Computed values

- the reaction Ti(NH3)I2* → TiI2* + NH3* on N/Ti-terminated TiN(100): harmonic transition-state theory on RPBE//rev-vdW-DF2 log10(k_f/s⁻¹) at 200 °C 9.3, log10(k_f/s⁻¹) at 300 °C 9.8, log10(k_f/s⁻¹) at 400 °C 10.2, log10(k_rev/s⁻¹) at 300 °C, per site at unit coverages 11.3
- wurtzite GaN co-doped with Ca (8.33% of cation sites) and Zr (8.33% of cation sites), unstressed single-domain crystal, disorder represented by a single Ga40Ca4Zr4N48 quasirandom cell: DFT-LDA (remark: not checked against measurements) stiffness coefficient C11 298 GPa, stiffness coefficient C12 137 GPa, stiffness coefficient C13 113 GPa, stiffness coefficient C33 297 GPa, stiffness coefficient C44 77 GPa
- the gas-phase dissociative electron attachment e⁻ + AuCl(CNMe) → AuCl + CNMe⁻ (as loosely held pieces), CNMe: methyl isocyanide: CCSD(T)//ωB97X-D3(BJ) (remark: not checked against measurements) thermochemical onset at 0 K 2.98 eV
- zinc-blende BP (F-43m), Sb on B's site, charge +1, 1 unpaired electron, no free-carrier scattering: HSE06 (partly with r²SCAN force constants) + T-matrix and Boltzmann transport (remark: the same calculation in r2SCAN missed its lab check on dopants that give free carriers; leaves out scattering by the defect's spin or reorientation; from a small supercell, whose images affect the defect strongly) 300 K lattice thermal conductivity at a defect density of 1E17 cm-3 529 W/mK, lattice thermal conductivity at 300 K for a defect concentration of 1 × 10¹⁸ cm⁻³ 496 W/mK, phonon contribution to the thermal conductivity at 300 K with 1 × 10¹⁹ defects per cm³ 364 W/mK, κ_L at 300 K with 1 × 10²⁰ defects/cm³ 142 W/mK
- pristine (010) facet of Pnma NiSi (smallest lattice constant b), surface Ni atom (bonded to H and 5 Si, and to Si of the adsorbate; 0.2 Å above the adsorbate-free surface's top heavy atom) beside intact adsorbed SiH2(NMe2)2, adsorption density 0.89 nm⁻²: RPBE ΔSCF on r²SCAN+rVV10 geometries (remark: its lab check passed, but had no case like this; the thin slab distorts; the surface is metastable, as it has a lower form) Ni 2p3/2 binding energy shift relative to the substrate peak -0.48 eV
- the reaction Al(N(CH3)2)3* + RuF5* → Al(N(CH3)2)3F* + RuF4* on Al-terminated RuAl(100): rev-vdW-DF2 (remark: this method puts whole depositions too far uphill) reaction energy relative to isolated adsorbed species, without coadsorbate interactions -2.07 eV
- model 2 of the SiO2/Si(110) interface, Si atom (bonded to 4 O at 1.59 to 1.84 Å; 0.0 Å from the defect's centre; 3.3 Å into the amorphous SiO2 from the interface) at a Si dangling bond (backed by three O) (charge +1; 3.2 Å into the amorphous SiO2 from the interface) in a stack: HSE06 ΔSCF (remark: atoms' shifts narrowly missed their lab check; one small model of the interface; the frozen core made Si's shifts 12% too large in test molecules; includes this model's interface dipole) binding-energy shift of the Si 2p photoemission line from its mean position in the defect-free Si interior 5.54 eV
- La(OH) + OH dissociation channel of the isolated La(OH)2 molecule: B2GP-PLYP-D3(BJ)//ωB97X-D3(BJ) (remark: not checked against measurements) bond dissociation energy at 0 K 5.17 eV
- amorphous phase of In-Ga-Zn-O with 5:1:3 cation stoichiometry, Ga atom (bonded to 4 O; 3.57 Å from the defect) at an O vacancy holding one H (charge -1; as H on metal; the missing O was bonded to 2 In, 1 Ga and 1 Zn; nearest metals In at 1.8 Å, In at 1.9 Å, In at 2.7 Å, In at 3.3 Å and Ga at 3.6 Å): r²SCAN (remark: not checked against measurements; a learned potential made the glass; it may ionize in a larger cell; metals trap two of the electrons, and in HSE06 such forms are almost never as stable as charge +1; without the cell's charged background, about 0.2 eV higher per unit of positive charge; with the core hole its sign may differ) Ga 1s binding energy shift without final-state effects, relative to the Ga average in the defect-free film -0.22 eV, initial-state gallium 1s core-electron binding energy minus that of the same atom without the defect -0.08 eV
- isolated neutral Rb–Ru atom pair, lowest electronic state identified: scalar-relativistic r²SCAN energy separation of the two lowest-lying electronic configurations found at an internuclear distance of 1.6 Å 0.68 eV, energy separation of the two lowest-lying electronic configurations found at an internuclear distance of 2 Å 0.62 eV, energy separation of the two lowest-lying electronic configurations found at an internuclear distance of 2.2 Å 0.01 eV, energy separation of the two lowest-lying electronic configurations found at an internuclear distance of 2.4 Å 0.08 eV, energy separation of the two lowest-lying electronic configurations found at an internuclear distance of 2.6 Å 0.11 eV
- gaseous P(CF3)3, name: tris(trifluoromethyl)phosphine: binary-encounter-Bethe (BEB) theory on Hartree-Fock orbitals with an ωB97M-V threshold (remark: not checked against measurements) k_iz (Maxwellian, T_e = 2 eV) 5.4e-17 m³/s, k_iz (Maxwellian, T_e = 3 eV) 6.2e-16 m³/s, k_iz (Maxwellian, T_e = 5 eV) 6.2e-15 m³/s, k_iz (Maxwellian, T_e = 10 eV) 5.1e-14 m³/s
- Rh (Fm-3m), r2SCAN structure: r²SCAN+SOC + Boltzmann transport with a constant mean free path (remark: not checked against measurements) transverse Lorentz-force magnetoresistance Δρ/ρ (mean over three axes, B × MFP = 100 T nm) 0.52 %, transverse Lorentz-force magnetoresistance Δρ/ρ (mean over three axes, B × MFP = 1000 T nm) 19 %, longitudinal orbital magnetoresistance Δρ/ρ at Bℓ = 100 T nm, averaged over three axes 0.26 %, longitudinal orbital magnetoresistance Δρ/ρ at Bℓ = 1000 T nm, averaged over three axes 8.3 %